DFT results

According to DFT (LDA), InPd2Sr in Pmmn has a mean density of states in a window of roughly ±0.4 eV centred on EF of 0.385 states/eV per atom.

According to r2SCAN+rVV10, Ti_V in AlVZnO4 in Imma (site fraction 1/4) has a mean density of states in a window of roughly ±0.4 eV centred on EF of 0.179 states/eV per atom, a spin polarisation of the electronic states near the Fermi level of 98.59 %, a total spin moment ms of the cell of 7 Bohr magnetons and a maximum site-projected spin moment of 1.850 Bohr magnetons.